DFT results

Cr2AlNbSe6 in R3, No. 146, +1.5% biaxial strain in the (0001) plane | r²SCAN | density of electronic states g(E) within roughly 0.2 eV on either side of the Fermi level 0.252 states/eV per atom | spin polarization near the Fermi level -95.77 % | maximum site-projected spin moment 2.927 μB